Formula, Symmetry, Method, Result
AuBaNiSn2, "P4/nmm, No. 129", DFT (r2SCAN), Re εr at 633 nm wavelength -6.6; imaginary permittivity ε″ at 633 nm 13
FeInSc4, "C2/c, No. 15", DFT (r2SCAN), mean Bader atomic volume of scandium 15.4 Å3; mean Bader atomic volume of iron 27.9 Å3; mean Bader atomic volume of indium 44.3 Å3
Al5V4, "I4/mmm, No. 139", DFT (r2SCAN), interband contribution to ε2 at 0.5 eV 23; interband contribution to ε2 at 0.75 eV 31; interband contribution to ε2 at 1 eV 26; interband contribution to ε2 at 1.25 eV 24; interband contribution to ε2 at 1.5 eV 27; interband contribution to ε2 at 2 eV 26
NbVS4, Cmm2, r2SCAN+rVV10, energy above the hull (EAH) 43 meV per atom; atomization energy per atom 5.13 eV/atom; theoretical density 3.96 g/cm³